Calculations on the water-solvated [GeF(OH)(H2O)2] complex (seesaw, singlet) with ωB97M-V/SMD//B3LYP-D4 with no outer waters yield a Wiberg bond index (WBI) between Ge and F of 0.59, a Wiberg index W_Ge–OH of 0.77, a minimum Ge–water Wiberg bond order of 0.21 and a max. WBI(Ge–OH2) of 0.22.